Simulation summary

a Pb5STe4(100) slab [C2/m] (12.9 Å film) was studied in DFT (r2SCAN), where its conduction band minimum below the vacuum level equals 3.91 eV.
a BeZnTe2(010) slab [Pna2_1] (8.2 Å film) was studied in DFT (r2SCAN), where its conduction band minimum below the vacuum level equals 3.02 eV.
The (100) surface of In4GaP4As [I-4m2] (8.2 Å film) was studied in hybrid DFT (HSE06), where its conduction band minimum below the vacuum level equals 3.75 eV.
Within DFT (r2SCAN), a Cs2CuAuCl2Br4(100) slab [I4/mmm] (11.2 Å film) is found to have a conduction band minimum below the vacuum level of 5.33 eV.
A free-standing 2D crystal of Zr3S2Se3Te [Cm] (1 layer) was studied in mBEEF, where its conduction band minimum below the vacuum level equals 5.24 eV.
a Fr2NaAsBr6(110) slab [Fm-3m] (15.6 Å film) was studied in hybrid DFT (HSE06), where its conduction band minimum below the vacuum level equals 3.24 eV.
Within HSE06+D3, a free-standing 2D crystal of Hf2ZrTiSe8 [C2/m] (1 layer) is found to have a conduction band minimum below the vacuum level of 5.10 eV.
Within hybrid DFT (HSE06), a Pb4SnSe5(100) slab [Immm] (8.6 Å film) is found to have a conduction band minimum below the vacuum level of 3.33 eV.